Computed values

formula & space group & system & functional & result \\
\hline
AlN & - & sheet & PBEsol & mean distance to the nearest neighbour 1.799 Å; height between the outermost atoms 0.000 Å; lattice constant a 3.116 Å; mean distance from the Al site to its 3 nearest neighbours 1.799 Å \\
MnNbS$_{4}$ & Amm2 & +2.4% equibiaxial strain in (100), other strain components zero & rev-vdW-DF2 & mean distance to the nearest neighbour 2.403 Å; shortest distance from Nb to its first shell of neighbours 2.474 Å; longest distance from Nb to its first shell of neighbours 2.484 Å \\
GeSi$_{5}$C$_{6}$ & P3m1 & fixed SnSi$_{5}$C$_{6}$ cell & PBEsol & mean distance to the nearest neighbour 1.930 Å; mean distance from the Ge site to its 4 nearest neighbours 1.980 Å \\
CdCl$_{2}$ & R$\bar{3}$m & fixed CdBr$_{2}$ cell & PBE+D3(BJ) & mean distance to the nearest neighbour 2.695 Å; mean distance from the Cl site to its 3 nearest neighbours 2.695 Å \\
ordered Si$_{0.5}$Ge$_{0.5}$ & Cm & +3% [100] uniaxial strain, lateral dimensions fixed & PBEsol & mean distance to the nearest neighbour 2.414 Å; shortest distance from Ge to its first shell of neighbours 2.414 Å; longest distance from Ge to its first shell of neighbours 2.513 Å \\
Ba3CdSn4O12 & Pmm2 & on the lattice of Ba3SrSn4O12 & PBEsol & mean distance to the nearest neighbour 2.176 Å; mean distance from the Cd site to its 12 nearest neighbours 2.883 Å \\
Sn$_{4}$GeS$_{5}$Se$_{5}$ & P3m1 & -4.5% equibiaxial strain in (0001), other strain components zero & PBE+D3(BJ) & mean distance to the nearest neighbour 2.566 Å; shortest distance from S to its first shell of neighbours 2.453 Å; longest distance from S to its first shell of neighbours 2.550 Å \\
Y4GaN5 & R-3m & on the lattice of Sc4GaN5 & PBE & mean distance to the nearest neighbour 2.218 Å; mean distance from the Y site to its 6 nearest neighbours 2.267 Å \\
BaZnAsF & P4/nmm & -2.4% [100] uniaxial strain, lateral dimensions fixed & r2SCAN & mean distance to the nearest neighbour 2.577 Å; shortest distance from F to its first shell of neighbours 2.609 Å; longest distance from F to its first shell of neighbours 2.625 Å \\
TiSe$_{2}$ & - & nanosheet & PBEsol & mean distance to the nearest neighbour 2.534 Å; height between the outermost atoms 3.114 Å; lattice constant a 3.463 Å; mean distance from the Se site to its 3 nearest neighbours 2.534 Å \\
Cd3ZnSSe3 & Cm & +3% biaxial strain in the (001) plane, other dimensions held & PBEsol & mean distance to the nearest neighbour 2.559 Å; shortest distance from Zn to its first shell of neighbours 2.496 Å; longest distance from Zn to its first shell of neighbours 2.517 Å \\
Cd$_{2}$Hg$_{2}$SeTe$_{3}$ & Cm & applied [100]–[010] shear of +3.38% & PBE & mean distance to the nearest neighbour 2.791 Å; shortest distance from Hg to its first shell of neighbours 2.770 Å; longest distance from Hg to its first shell of neighbours 2.870 Å \\
TiMo$_{2}$NiGe$_{8}$ & Pm & -3% equibiaxial strain in (010), other strain components zero & PBE & mean distance to the nearest neighbour 2.530 Å; shortest distance from Ti to its first shell of neighbours 2.535 Å; longest distance from Ti to its first shell of neighbours 2.683 Å \\
VO2 & P42/mnm & on the lattice of NbO2 & PBE & mean distance to the nearest neighbour 1.943 Å; mean distance from the V site to its 6 nearest neighbours 2.037 Å \\
InScO3 & P63/mmc & on the lattice of InAlO3 & PBE & mean distance to the nearest neighbour 1.994 Å; mean distance from the Sc site to its 5 nearest neighbours 1.945 Å \\
Sn2PbSi & Pmm2 & on the lattice of Sn2GeSi & PBE & mean distance to the nearest neighbour 2.605 Å; mean distance from the Pb site to its 4 nearest neighbours 2.679 Å \\
WMo3O12 & Pm & +1.5% shear strain between [100] and [001] & rev-vdW-DF2 & mean distance to the nearest neighbour 1.778 Å; shortest distance from Mo to its first shell of neighbours 1.680 Å; longest distance from Mo to its first shell of neighbours 2.132 Å \\
PbHgS$_{2}$ & R3m & fixed PbCdS$_{2}$ cell & LDA & mean distance to the nearest neighbour 2.575 Å; mean distance from the Hg site to its 4 nearest neighbours 2.517 Å \\
RuNi & P4/mmm & applied [001]–[100] shear of +3% & r2SCAN & mean distance to the nearest neighbour 2.548 Å; shortest distance from Ni to its first shell of neighbours 2.548 Å; longest distance from Ni to its first shell of neighbours 2.602 Å \\
CdHgSeTe & Pmm2 & applied [001]–[010] shear of +5.4% & r2SCAN & mean distance to the nearest neighbour 2.719 Å; shortest distance from Cd to its first shell of neighbours 2.682 Å; longest distance from Cd to its first shell of neighbours 2.824 Å \\
ordered In$_{0.75}$Ga$_{0.25}$P & P$\bar{4}$3m & fixed In$_{3}$GaAs$_{4}$ cell & PBEsol & mean distance to the nearest neighbour 2.539 Å; mean distance from the P site to its 4 nearest neighbours 2.593 Å \\
NiCu$_{2}$Al & P2/m & +3.6% equibiaxial strain in (010), other strain components zero & PBEsol & mean distance to the nearest neighbour 2.549 Å; shortest distance from Cu to its first shell of neighbours 2.549 Å; longest distance from Cu to its first shell of neighbours 2.706 Å \\
KYS$_{2}$ & R$\bar{3}$m & +3% [1$\bar{1}$00] uniaxial strain, lateral dimensions fixed & PBE & mean distance to the nearest neighbour 2.892 Å; shortest distance from K to its first shell of neighbours 3.233 Å; longest distance from K to its first shell of neighbours 3.278 Å \\
ordered W$_{0.5}$Mo$_{0.5}$Se$_{2}$ & - & nanosheet, biaxial in-plane strain ε = -1.2% & PBEsol & mean distance to the nearest neighbour 2.511 Å; height between the outermost atoms 3.368 Å; shortest distance from Mo to its first shell of neighbours 2.510 Å; longest distance from Mo to its first shell of neighbours 2.513 Å \\
Mn$_{6}$SnGeC$_{2}$ & P4/mmm & +3% [001] uniaxial strain, lateral dimensions fixed & PBE & mean distance to the nearest neighbour 2.091 Å; shortest distance from Sn to its first shell of neighbours 2.720 Å; longest distance from Sn to its first shell of neighbours 2.873 Å \\
ScMn$_{2}$AlAs & I4mm & fixed GdMn$_{2}$AlAs cell & PBEsol & mean distance to the nearest neighbour 2.547 Å; mean distance from the Sc site to its 16 nearest neighbours 3.178 Å \\
Nb2SSe3 & P-3m1 & on the lattice of Mo2SSe3 & PBE+D3(BJ) & mean distance to the nearest neighbour 2.524 Å; mean distance from the Nb site to its 6 nearest neighbours 2.536 Å \\
In2GaScN4 & I-4 & +2.4% biaxial strain in the (100) plane, other dimensions held & PBEsol & mean distance to the nearest neighbour 2.061 Å; shortest distance from In to its first shell of neighbours 2.190 Å; longest distance from In to its first shell of neighbours 2.205 Å \\
Sr2InVO6 & Fm-3m & +1.5% shear strain between [110] and [001] & r2SCAN & mean distance to the nearest neighbour 2.080 Å; shortest distance from V to its first shell of neighbours 1.870 Å; longest distance from V to its first shell of neighbours 1.870 Å \\
SrTiO$_{3}$ & Amm2 & +1.6% [100] uniaxial strain, lateral dimensions fixed & PBEsol & mean distance to the nearest neighbour 2.077 Å; shortest distance from Ti to its first shell of neighbours 1.902 Å; longest distance from Ti to its first shell of neighbours 2.002 Å \\
ScGe2SbSe5 & P3m1 & +3% uniaxial strain along [1-100], other dimensions held & rev-vdW-DF2 & mean distance to the nearest neighbour 2.708 Å; shortest distance from Ge to its first shell of neighbours 2.706 Å; longest distance from Ge to its first shell of neighbours 3.020 Å \\
AuCuSn$_{2}$ & P$\bar{3}$m1 & +3% equibiaxial strain in (0001), other strain components zero & PBEsol & mean distance to the nearest neighbour 2.695 Å; shortest distance from Au to its first shell of neighbours 2.608 Å; longest distance from Au to its first shell of neighbours 2.893 Å \\